Calculations on the (001) surface of tetragonal intermetallic Sr8Ag in I4/mmm (slab thickness = 6.6 Å) with WC (remark: doubtful: it includes the strain energy of another functional's geometry) yield a surface energy of 0.64 J/m2.